DFT-PBEsol predicts that V$_4$W (R-3m) has a density of states within about 0.2 eV of the Fermi level of 1.409 states/eV per atom.
GLLB-SC gives HgSnSeTe (P6$_3$mc) an electron effective mass of 0.21 electron masses.
hybrid DFT (HSE06) predicts that La$_2$S$_2$HF (P-6m2) has a calculated band gap of 2.88 eV.
MVS predicts that IAtCl2 (P-1) (remark: doubtful) has an electron effective mass of 0.97 electron masses.
rev-vdW-DF2 gives Mo$_3$WTe$_8$ (Imm2) (-1.6% uniaxial deformation along [100]) (remark: doubtful) an electron effective mass of 0.47 electron masses.
DFT (r2SCAN) predicts that BaCa2CdSi2O8 (P-3m1) has a formation energy of -2.95 eV per atom.
PET-OMat-S (machine-learned potential) gives HfZr$_2$Pt$_4$Ge$_2$Si$_2$ (Immm) a bulk modulus of 175 GPa.
RPA@r2SCAN predicts that Nb$_2$NiCo$_3$ (R-3m) has a formation energy of -0.13 eV per atom.